Simulation summary

[HSE06] MgCd3TeS2Se (No. 6) (remark: doubtful: it includes the strain energy of another functional's geometry): mixing energy relative to MgCd3S3Se and MgCd3Te3Se in the Pm structure = 21.00 meV atom⁻¹